Computed values

The point defect Re_{Zr} in cubic zirconium carbide (ZrC) (Fm3̄m) (Δμi ≤ 0 and vacancy E_f ≥ 0 as the only bounds on the rich limits, no limits from other compounds) was studied in PBEsol on r²SCAN geometries (remark: not checked against measurements), where its solution energy of Re under Zr-rich conditions, relative to bulk Re equals 2.04 eV and its solution energy of Re under C-rich conditions, relative to bulk Re equals 1.07 eV.